* Si₂H₆ adsorbed on the hydroxylated (010) surface of β-Ga₂O₃ bearing 5.8 terminal OH/nm² and 5.8 bridging OH/nm², adsorbed without dissociation, 0.73/nm²: r2SCAN+rVV10 min. nonbonded d(H···Ga), H in adsorbate, Ga in surface 2.40 Å, largest adsorption-induced change in Si-Si bond length 0.007 Å, largest change in Si–H bond distance upon adsorption 0.006 Å